Calculated properties

With transition-state theory on ωB97M-V//r²SCAN+rVV10 with a CCSD(T) cluster correction, we obtain for the reaction Cl* + H* → HCl(g) (recombinative desorption) with one atom from each of two neighbouring top atoms that aren't dimerised (SiH-Cl and SiH-H) on otherwise H-covered Si(001)-2×1 with its in-plane lattice constant strained by −3.0% (2.22 nm² cell) (remark: r2SCAN+rVV10 missed its lab check on barriers; a lower path may exist) a log10[k(400 °C)/s⁻¹] of -3.7, a log10[k(600 °C)/s⁻¹] of 0.1, a log10[k(800 °C)/s⁻¹] of 2.5 and a log10[k(1000 °C)/s⁻¹] of 4.2.